Simulation summary

1. ordered Ga0.75Al0.25N (P-43m), ε_[111] = -0.5%, uniaxial: SevenNet-0+D3(BJ) (machine-learned potential) energy relative to the unstrained structure 0.292 meV per atom, uniaxial stress (tension positive) -1.677 GPa